Within LAK on r2SCAN geometries, an O atom (bonded to 1 Ga and 2 Zn at 1.86 to 1.96 Å) in InGaZnO₄ (amorphous) (sample 4, generated by quenching, no defect introduced) (remark: such values missed their lab check; a learned potential made the glass) is found to have a ¹⁷O quadrupole coupling constant (C_Q) of 5.17 MHz.